With PBE0-D3(BJ)//ωB97X-D3(BJ), we obtain for the gas-phase dissociation ScCl3(NCMe) → ScCl3 + MeCN (NCMe: acetonitrile) (remark: not checked against measurements) a 0 K bond dissociation energy of 1.38 eV.